Computed values

AbA/CaC/AbA-stacked 3-layer MoS₂, sites labeled bottom to top, uppercase for anions, carriers induced equally by top and bottom gates, Fermi-Dirac occupations at 300 K, frozen geometry, potential in the vacuum above minus that below, each extrapolated to midway between the highest and lowest atoms | rev-vdW-DF2 (remark: the same calculation in r2SCAN+rVV10 missed its lab check) | electrostatic potential jump at a sheet hole density of 3×10¹³ cm⁻² 0.0 mV | electrostatic potential jump at a sheet hole density of 1×10¹³ cm⁻² 0.0 mV | electrostatic potential jump at a sheet hole density of 0.3×10¹³ cm⁻² 0.0 mV | potential step ΔV at zero doping 0.0 mV | potential jump when doped with 0.3×10¹³ e⁻/cm² 0.0 mV | potential jump when doped with 1×10¹³ e⁻/cm² 0.0 mV